Neutral Mo_Nb (next to 4 Mo and 4 Nb) in Mo1 Nb2 V1 (space group F4̄3m) (32 atoms/cell) was studied in r²SCAN, where its density of states within about 0.4 eV of the Fermi level equals 1.138 states/eV per atom.

Ti3Zn3N (space group Fd-3m) was studied in GGA-PBEsol, where its lattice constant a equals 11.33 Å.

ordered Al₀.₅In₀.₅VO₄ (space group C2/m) was studied in HSE (remark: doubtful: it includes the strain energy of another functional's geometry), where its energy of mixing from InVO4 and AlVO4 in the Cmcm structure equals -3.271 meV/atom.

A (110) surface slab of Al1 Pt1 (around 9 angstroms thick, outermost aluminum swapped out for silicon) was studied in GGA-PBEsol, where its density of states within about 0.2 eV of the Fermi level equals 0.413 states/eV per atom.

a (100)-oriented La2 Ni3 Si2 surface (space group C2/m) (d_slab = 9.5 Å) was studied in r²SCAN+rVV10, where its surface energy equals 1.41 J/m2.

Within HSE, a (100)-oriented Ag2 Br2 Cl3 Cs3 surface (space group I4/mmm) (d_slab = 10.2 Å) is found to have an ionization potential of 5.80 eV.

Within BLYP, Mg_Sc in Bi1 O6 Ru2 Sc1 (space group R3) (substituted fraction x = 1/4) (remark: doubtful: the average over energy may be far from the value at the Fermi level itself, and can even change the other way) is found to have a density of states within about 0.4 eV of the Fermi level of 0.701 states/eV per atom.

Ca3 Ga3 Hf2 Ir3 Ti1 (space group Imm2) was studied in HSE, where its volume equals 17.3 Å³/atom.